Q: What does r2SCAN+rVV10 shifted to the HSE06 gap give for C26H24CuN6O6 (P-1)?
A: The n(589 nm) at 31° from the b axis is 1.54, the refractive index for 589 nm light polarised at an angle of 47° to the a-axis is 1.82 and the 589 nm refractive index for polarization 28° off the c-axis is 1.93.

Q: What does r²SCAN give for intermetallic ScMg₂Pt (F-43m)?
A: The density of states at the Fermi level is 0.68 per eV per atom.